Formula & Functional & Smallest direct gap from quasiparticle self-consistent GW [eV] \\
\hline
tellurantimony (Sb$_2$Te$_3$) & QSGW & 0.50 \\